First-principles data

Crystal  System  Method  Remark  W–H bond length [angstrom]  W-W bond length (min) [angstrom]  Length of the longest tungsten–tungsten bond [angstrom]  W–C bond length to the adsorbate [angstrom]
bare W(110) surface  surface W atom (bonded to H and 10 W, and to C of the adsorbate; 0.1 Å above the adsorbate-free surface's top heavy atom; one of 2 alike) beside reacted SiH3(NiPr2) (split into C6H16NSi (on W) and H (on W)), coverage 0.88 × 10¹⁴ cm⁻²  r2SCAN+rVV10  other products may be lower  1.89  2.69  3.23  2.29